- zinc blende gallium(III) arsenide (F-43m), pair made of O replacing As and N replacing As: hybrid DFT (HSE06) (remark: shallow levels aren't counted) most positive stable charge state 1 e